Computed values

PBEsol+U predicts that Y2Ni2Ga in #71 has a near-Fermi-level density of states (DOS, window half-width ≈ 0.2 eV) of 0.713 states/eV per atom.
WC gives WCoPt in #44 a near-Fermi-level density of states (DOS, window half-width ≈ 0.2 eV) of 0.784 states/eV per atom and an average v_F of 3.968 10⁵ m/s.
r2SCAN+SOC gives CoBiS in Pmn21 (+0.75% biaxial strain in the (010) plane) a near-Fermi-level density of states (DOS, window half-width ≈ 0.2 eV) of 0.280 states/eV per atom, an E_strain of 1.174 meV per atom and a mean in-plane stress σ_∥ (positive = tensile) of 1.383 GPa.
DFT (LDA) predicts that VNi5 in #12 (ε = +1.5% along [001], all other strain components zero) has a near-Fermi-level density of states (DOS, window half-width ≈ 0.2 eV) of 1.053 states/eV per atom.
DFT-PBEsol gives InAl3N3As in #160 (under biaxial strain of +0.75% in the (0001) plane) a near-Fermi-level density of states (DOS, window half-width ≈ 0.2 eV) of 0.148 states/eV per atom, an E_strain of 0.970 meV per atom and a mean in-plane stress σ_∥ (positive = tensile) of 1.276 GPa.
GFN1-xTB (tight binding) predicts that GeSi3 in #148 (ε = +1% along [0001], all other strain components zero) has a near-Fermi-level density of states (DOS, window half-width ≈ 0.2 eV) of 0.135 states/eV per atom, an E_strain of 0.838 meV per atom and a longitudinal stress in uniaxial tension (+) or compression (−) of 1.337 GPa.
LDA+SOC gives TiMoSi3C5 in #156 (under biaxial strain of -1% in the (0001) plane) a near-Fermi-level density of states (DOS, window half-width ≈ 0.2 eV) of 0.322 states/eV per atom.
DFT (r2SCAN) gives Fe5Sn in #164 a near-Fermi-level density of states (DOS, window half-width ≈ 0.2 eV) of 0.521 states/eV per atom, a spin polarization P close to the Fermi level of -35.16 % and a max. atomic spin moment m_s of 2.871 μB.
r2SCAN-L predicts that TiTe3 in P21/m (at 2 GPa) has a near-Fermi-level density of states (DOS, window half-width ≈ 0.2 eV) of 0.348 states/eV per atom.
vdW-DF-cx predicts that Ag4BC in #123 has a near-Fermi-level density of states (DOS, window half-width ≈ 0.2 eV) of 0.479 states/eV per atom.
DFT (r2SCAN) gives AlB2-type scandium diboride a near-Fermi-level density of states (DOS, window half-width ≈ 0.2 eV) of 0.281 states/eV per atom and an average v_F of 6.309 10⁵ m/s.
LAK gives Zr2Cu2Si2AsP in #99 a near-Fermi-level density of states (DOS, window half-width ≈ 0.2 eV) of 0.159 states/eV per atom.
DFT (r2SCAN) predicts that InB3P2As2 in #156 has a near-Fermi-level density of states (DOS, window half-width ≈ 0.2 eV) of 0.159 states/eV per atom.
PBEsol+SOC gives LuSc3In4 in #139 a near-Fermi-level density of states (DOS, window half-width ≈ 0.2 eV) of 0.913 states/eV per atom.
vdW-DF-cx predicts that As5P3 in #156 (ε_[11-20] = +1%, uniaxial) has a near-Fermi-level density of states (DOS, window half-width ≈ 0.2 eV) of 0.163 states/eV per atom, an E_strain of 0.739 meV per atom and a longitudinal stress in uniaxial tension (+) or compression (−) of 1.043 GPa.
SCAN gives Mo3Al5 in #42 (in the Ti3Al5 lattice) a near-Fermi-level density of states (DOS, window half-width ≈ 0.2 eV) of 0.444 states/eV per atom.